- zinc-blende InAs, substitutional aluminum on the indium site (AlIn), neutral: DFT (PBEsol) (remark: the host's gap nearly or wholly closes in this functional) stretching force constant between Al and As (the 4 nearest As) 4.8 eV/Å²